Q: What does r²SCAN give for Nd<sub>2</sub>ONCl [P3m1]?
A: The splitting of the top two valence bands is 0.04 eV.

Task: estimate the r²SCAN result for Li<sub>4</sub>PdSnO<sub>6</sub> [C2].
Answer: splitting of the top two valence bands 0.11 eV

Q: What does r2SCAN+rVV10 give for C22H28Ag2N4O10S2 [P-1]?
A: The splitting of the top two valence bands is 0.12 eV.

Task: estimate the r2SCAN+rVV10 result for CsSnAs [C2/m].
Answer: splitting of the top two valence bands 0.78 eV